Simulation summary

Task: estimate the r2SCAN+rVV10//rev-vdW-DF2 result for the reaction Rh(acac)(cod)* → Rh(cyclo[CCH2CH2CHCHCH2CH2CH])(acac)* + H* on Rh(211) (acac: acetylacetonate, cod: 1,5-cyclooctadiene) (remark: the same calculation in rev-vdW-DF2 missed its lab check; the slab's lower magnetic state isn't used).
Answer: ETS − EIS, with the adsorbed reactant as initial state 0.30 eV and transition-state level on the energy profile, with the gas-phase reactant as zero -3.96 eV

Q: What does rev-vdW-DF2 give for the dissociation of MoCl5* into MoCl4* and Cl* on the Si-terminated (112) surface of tetragonal MoSi2 precovered with 6.5 Cl atoms/nm² (periodic surface cell of 1.24 square nanometres) (remark: this method missed its lab check on clean surfaces' barriers; the surface itself rearranges; the layer rearranges into a higher form than its reference, and a lower one may exist; an adsorbed state may be short-lived; the barrier may be far too high, as the path may not begin at the reactant's lowest pose; the saddle has no imaginary mode on a rigid slab; may include a further rebuilding of the surface; the saddle is mainly another motion than the bond's breaking; further bonds break past the saddle)?
A: The ETS − EIS, with the adsorbed reactant as initial state is 1.60 eV.

Task: estimate the RPBE//rev-vdW-DF2 result for the reaction Cu(P(CH3)3)(acac)* → Cu(acac)* + P(CH3)3* on Al-terminated θ-CuAl2(001) precovered with 16.4 H per nm² (1.83 nm² cell, acac: acetylacetonate) (remark: the surface itself rearranges; a bond is so stretched that an adsorbate may be little more than its pieces; the layer rearranges into a higher form than its reference, and a lower one may exist; an adsorbed state may be short-lived; it may split as it lands; the saddle has no imaginary mode on a rigid slab; may include a further rebuilding of the surface; the reactant is unbound in this method, so this means little).
Answer: ETS − EIS, with the adsorbed reactant as initial state 1.08 eV

Task: estimate the rev-vdW-DF2 result for the bond-breaking step MoI4* → MoI3* + iodine adatom on molybdenum (110) with a preadsorbed C2H5 density of 3.6 nm⁻² (periodic surface cell of 1.12 square nanometres) (remark: this method missed its lab check on clean surfaces' barriers; an adsorbed state may be short-lived; it may split as it lands; the barrier may be too high, as the path starts above the reactants' lowest state; the saddle has no imaginary mode on a rigid slab; the layer rearranges into a higher form than its reference, and a lower one may exist).
Answer: ETS − EIS, with the adsorbed reactant as initial state 0.34 eV

Q: What does optB88-vdW//rev-vdW-DF2 give for the reaction Si2H6* → SiH3SiH2* + H* on Si-terminated C54-TiSi2(111) precovered with 3.9 (Cp) per nm² (1.82 nm² cell) (remark: the same calculation in rev-vdW-DF2 missed its lab check on clean surfaces' barriers; the layer has a lower arrangement that the search missed; the saddle has no imaginary mode on a rigid slab; getting through the layer probably has a higher barrier)?
A: The ETS − EIS, with the adsorbed reactant as initial state is 0.92 eV and the transition-state level on the energy profile, with the gas-phase reactant as zero is 0.45 eV.

Q: What does RPBE//rev-vdW-DF2 give for the reaction Ru(Me-amd)2(CO)2* → Ru(CH3NC(CH3)NCH2)(Me-amd)(CO)2* + H* on Ru(0001) precovered with 5.0 H per nm² (1.59 nm² cell, Me-amd: N,N'-dimethylacetamidinate) (remark: the search may have missed a lower arrangement of the layer)?
A: The ETS − EIS, with the adsorbed reactant as initial state is 0.48 eV and the transition-state level on the energy profile, with the gas-phase reactant as zero is -0.03 eV.

Q: What does optB88-vdW//rev-vdW-DF2 give for HCHO(ad) → HCO(ad) + H(ad) on Cp/Ir(111) (Cp precoverage 1.9 × 10¹⁴ cm⁻²) (periodic surface cell of 1.61 square nanometres) (remark: the same calculation in rev-vdW-DF2 missed its lab check on clean surfaces' barriers; the layer has a lower arrangement that the search missed; the saddle is mainly another motion than the bond's breaking)?
A: The ETS − EIS, with the adsorbed reactant as initial state is 0.17 eV and the reverse activation energy relative to the separately adsorbed products is 0.73 eV.

Task: estimate the RPBE//rev-vdW-DF2 result for SiCl4* → SiCl3* + Cl* on Br-precovered, Si-terminated NbSi2(10-12) (6.5 Br/nm²) (periodic surface cell of 1.53 square nanometres) (remark: the surface itself rearranges; the layer rearranges into a higher form than its reference, and a lower one may exist; DFT didn't follow the whole path; the reactant is unbound in this method, so this means little).
Answer: ETS − EIS, with the adsorbed reactant as initial state 3.78 eV

Q: What does rev-vdW-DF2 give for Ni(CH2CHCH2)2* → Ni(CH2CHCH2)(CH2CHCH)* + H* on the Al-terminated NiAl(100) surface (remark: this method missed its lab check)?
A: The ETS − EIS, with the adsorbed reactant as initial state is 0.75 eV and the transition-state level on the energy profile, with the gas-phase reactant as zero is -2.95 eV.

Task: estimate the rev-vdW-DF2 result for the formation of SiH3* and SiH2* from SiH3SiH2* on the Si-terminated (110) face of Mo3Si precoated with silicon at 14.8 at./nm² (periodic surface cell of 1.35 square nanometres) (remark: this method missed its lab check on clean surfaces' barriers; the layer has a lower arrangement that the search missed).
Answer: ETS − EIS, with the adsorbed reactant as initial state 0.97 eV and difference in gas-referenced transition-state energy between the covered and clean surfaces (covered − clean) 1.82 eV

Q: What does optB88-vdW//rev-vdW-DF2 give for the reaction RuCl2(CO)3* → RuCl2(CO)2* + CO* on Al-terminated RuAl(100) precovered with 14.9 Al per nm² (1.07 nm² cell) (remark: the same calculation in rev-vdW-DF2 missed its lab check on clean surfaces' barriers; it may split as it lands; the layer is metastable; only an estimate, as no saddle converged; further bonds break past the saddle)?
A: The ETS − EIS, with the adsorbed reactant as initial state is 0.77 eV.

Task: estimate the optB88-vdW//rev-vdW-DF2 result for the reaction AlH2(iPr-amd)* → AlH2* + iPr-amd* on Al-terminated Ni2Al3(10-11) (iPr-amd: N,N'-diisopropylacetamidinate) (remark: the same calculation in rev-vdW-DF2 missed its lab check).
Answer: ETS − EIS, with the adsorbed reactant as initial state 1.14 eV and transition-state level on the energy profile, with the gas-phase reactant as zero -1.13 eV

Task: estimate the RPBE//rev-vdW-DF2 result for bond scission in adsorbed SiCl3CH2CHCH2 yielding SiCl2CH2CHCH2* + Cl* on the Ni/Si termination of NiSi(010) (Miller indices for b < a < c) (remark: the saddle is mainly another motion than the bond's breaking).
Answer: ETS − EIS, with the adsorbed reactant as initial state 0.78 eV and transition-state level on the energy profile, with the gas-phase reactant as zero 0.07 eV